DFT results

* Ca$_{2}$BaNP (P4/mmm), pressure: 6 GPa: GGA-PBEsol volume 21.9 Å³ per atom
* TlZn$_{4}$Cu$_{5}$ (P4/mmm): PET-OMAD-S (machine-learned potential) volume 13.5 Å³ per atom
* Sc$_{2}$C (P$\bar{3}$m1), pressure: 8 GPa: LDA volume 15.6 Å³ per atom
* HgAu$_{2}$SiS$_{2}$Se$_{2}$ (Fmm2): HSE06 volume 23.8 Å³ per atom
* Mg3ZnPb2S4Se2 (P1), -0.75% biaxial strain in the (001) plane: GGA-PBEsol volume 25.8 Å³ per atom
* Al$_{3}$As$_{2}$Se (P$\bar{3}$m1): MS-B86bl volume 18.8 Å³ per atom
* AlZnZr$_{2}$ (Pmmm): HSE12 volume 18.9 Å³ per atom
* Sc2S2Te (Immm): PET-MAD-S 1.6 (machine-learned potential) volume 25.4 Å³ per atom